3C-SiC in F-43m, Zr on C's site, neutral, Zr relaxed off the site, like an interstitial beside a vacancy, 1e20 defects/cm³ | HSE06 (partly with r2SCAN force constants) + T-matrix and Boltzmann transport (remark: the same calculation in r2SCAN missed its lab check; from a small supercell, whose images affect the defect strongly) | mean inverse phonon lifetime at 2 THz from defect-induced force-constant changes alone: 0.65 ns⁻¹ | mean inverse phonon lifetime at 3 THz from defect-induced force-constant changes alone: 6.5 ns⁻¹ | mean inverse phonon lifetime at 4 THz from defect-induced force-constant changes alone: 210 ns⁻¹ | mean inverse phonon lifetime at 6 THz from defect-induced force-constant changes alone: 96 ns⁻¹ | mean inverse phonon lifetime at 8 THz from defect-induced force-constant changes alone: 200 ns⁻¹ | mean inverse phonon lifetime at 12 THz from defect-induced force-constant changes alone: 150 ns⁻¹
diamond (carbon), substitutional cobalt impurity, +1 charge state, 1 × 10²⁰ defects per cm³, excluding phonon scattering by free carriers | r2SCAN + T-matrix and Boltzmann transport (remark: this method missed its lab check on dopants that give free carriers) | mean inverse phonon lifetime at 4 THz from defect-induced force-constant changes alone: 0.14 ns⁻¹ | mean inverse phonon lifetime at 6 THz from defect-induced force-constant changes alone: 0.74 ns⁻¹ | mean inverse phonon lifetime at 8 THz from defect-induced force-constant changes alone: 2.6 ns⁻¹ | mean inverse phonon lifetime at 12 THz from defect-induced force-constant changes alone: 30 ns⁻¹ | mean inverse phonon lifetime at 16 THz from defect-induced force-constant changes alone: 160 ns⁻¹ | mean inverse phonon lifetime at 24 THz from defect-induced force-constant changes alone: 90 ns⁻¹
monoclinic gallia, nitrogen replacing oxygen, 3-coordinated O site shared by two Ga tetrahedra, net charge +1, nitrogen shifted off the lattice site, phonon–carrier scattering omitted, N<sub>defect</sub> = 1×10^20 cm^-3 | PBEsol (partly with r2SCAN force constants) + T-matrix and Boltzmann transport (remark: the same calculation in r2SCAN missed its lab check on dopants that give free carriers; the defect's scattering is probably a little low; the longest shear waves are probably too slow) | mean inverse phonon lifetime at 1 THz from defect-induced force-constant changes alone: 0.21 ns⁻¹